Calculated properties

r²SCAN gives orthorhombic Ge4La2LiSi2 in Cmmm a real part of the dielectric function at 633 nm of -5.3 and an optical dielectric constant (imaginary part, 633 nm) of 16.
r²SCAN predicts that tetragonal Al5Sc4Y in P4/mmm has a real part of the dielectric function at 633 nm of -1.4 and an optical dielectric constant (imaginary part, 633 nm) of 30.
r²SCAN predicts that orthorhombic Au3MgZn4 in Immm has a real part of the dielectric function at 633 nm of -22 and an optical dielectric constant (imaginary part, 633 nm) of 14.
r²SCAN gives hexagonal In3IrPd2Y3 in P-62m a real part of the dielectric function at 633 nm of 0.38 and an optical dielectric constant (imaginary part, 633 nm) of 13.
r²SCAN predicts that orthorhombic In2LaZn in Cmcm has a real part of the dielectric function at 633 nm of -2.9 and an optical dielectric constant (imaginary part, 633 nm) of 27.
r²SCAN predicts that Sr2Zn2Si3 in Cmcm has a real part of the dielectric function at 633 nm of 12 and an optical dielectric constant (imaginary part, 633 nm) of 16.
r²SCAN gives Er2Al in Pnma a real part of the dielectric function at 633 nm of -0.57 and an optical dielectric constant (imaginary part, 633 nm) of 18.
r²SCAN gives Y4C in P-3m1 a real part of the dielectric function at 633 nm of 5.6 and an optical dielectric constant (imaginary part, 633 nm) of 15.
r²SCAN gives monoclinic CuGa2Zr2 in C2/m a real part of the dielectric function at 633 nm of 0.86 and an optical dielectric constant (imaginary part, 633 nm) of 16.
r²SCAN gives rhombohedral AgMgY4Zn2 in R-3m a real part of the dielectric function at 633 nm of 0.83 and an optical dielectric constant (imaginary part, 633 nm) of 17.
r²SCAN gives tetragonal In4Rh5Zr in P4/mmm a real part of the dielectric function at 633 nm of 2.0 and an optical dielectric constant (imaginary part, 633 nm) of 16.
r²SCAN gives monoclinic As2BaPd3 in C2/m a real part of the dielectric function at 633 nm of -2.9 and an optical dielectric constant (imaginary part, 633 nm) of 11.
r²SCAN predicts that Ta3CP in Cmcm has a real part of the dielectric function at 633 nm of -1.3 and an optical dielectric constant (imaginary part, 633 nm) of 15.
r²SCAN predicts that cubic MgNd4Ru in F-43m has a real part of the dielectric function at 633 nm of -1.9 and an optical dielectric constant (imaginary part, 633 nm) of 22.
r²SCAN predicts that orthorhombic Pt3Rh3Sc2 in Pmmm has a real part of the dielectric function at 633 nm of -7.3 and an optical dielectric constant (imaginary part, 633 nm) of 19.
r²SCAN gives tetragonal Au2CuMg in P4/mmm a real part of the dielectric function at 633 nm of -14 and an optical dielectric constant (imaginary part, 633 nm) of 9.2.
r²SCAN gives hexagonal GdRh5 in P6/mmm a real part of the dielectric function at 633 nm of -13 and an optical dielectric constant (imaginary part, 633 nm) of 23.
r²SCAN gives cubic FeSc3Y in Pm-3m a real part of the dielectric function at 633 nm of 2.9 and an optical dielectric constant (imaginary part, 633 nm) of 18.
r²SCAN predicts that orthorhombic B6CaV2 in Immm has a real part of the dielectric function at 633 nm of -1.0 and an optical dielectric constant (imaginary part, 633 nm) of 17.
r²SCAN gives hexagonal MnSc3Te2Zr3 in P-62m a real part of the dielectric function at 633 nm of 1.2 and an optical dielectric constant (imaginary part, 633 nm) of 17.
r²SCAN predicts that La3YIr8 in R3m has a real part of the dielectric function at 633 nm of -17 and an optical dielectric constant (imaginary part, 633 nm) of 31.
r²SCAN predicts that tetragonal AsZr2 in I4/mmm has a real part of the dielectric function at 633 nm of -5.0 and an optical dielectric constant (imaginary part, 633 nm) of 21.
r²SCAN gives Mg3AgAu2 in P4/mmm a real part of the dielectric function at 633 nm of -30 and an optical dielectric constant (imaginary part, 633 nm) of 17.
r²SCAN gives hexagonal Ag2Au6Si in P-62m a real part of the dielectric function at 633 nm of -17 and an optical dielectric constant (imaginary part, 633 nm) of 15.
r²SCAN gives rhombohedral Mg4Pd3 in R-3 a real part of the dielectric function at 633 nm of -11 and an optical dielectric constant (imaginary part, 633 nm) of 4.7.
r²SCAN gives orthorhombic Mo5Nb6Zn in Immm a real part of the dielectric function at 633 nm of -5.1 and an optical dielectric constant (imaginary part, 633 nm) of 32.
r²SCAN predicts that rhombohedral MgNi8Zr3 in R3m has a real part of the dielectric function at 633 nm of -7.7 and an optical dielectric constant (imaginary part, 633 nm) of 25.
r²SCAN+rVV10 predicts that hexagonal ClLa2Os2 in P63/mmc has a real part of the dielectric function at 633 nm of 7.1 and an optical dielectric constant (imaginary part, 633 nm) of 10.
r²SCAN predicts that Sr2Sc2Sn2O in I4/mmm has a real part of the dielectric function at 633 nm of 8.0 and an optical dielectric constant (imaginary part, 633 nm) of 12.
r²SCAN gives hexagonal Ir3Si2Y in P6/mmm a real part of the dielectric function at 633 nm of 6.1 and an optical dielectric constant (imaginary part, 633 nm) of 14.
r²SCAN predicts that Y2Ru2Ir3B4 in Fmmm has a real part of the dielectric function at 633 nm of 6.9 and an optical dielectric constant (imaginary part, 633 nm) of 18.
r²SCAN gives orthorhombic PSeZr in Immm a real part of the dielectric function at 633 nm of 15 and an optical dielectric constant (imaginary part, 633 nm) of 6.1.